First-principles data

Zr5Si2.25Pt0.75 (P6_3/mcm), random substitutional alloy by r²SCAN → formation energy per atom -0.84 eV/atom